DFT results

A two-dimensional (2D) nanosheet of Se₂Ti was studied in PET-MAD-S 1.6 (machine-learned potential) (remark: without LO-TO splitting), where its ω_max(Γ) equals 313 1/cm.

Within PET-MAD-S 1.6 (machine-learned potential), C₂HfZr (space group No. 123) (-3.6% uniaxial strain parallel to [001]) (remark: without LO-TO splitting) is found to have an ω_max(Γ) of 614 1/cm.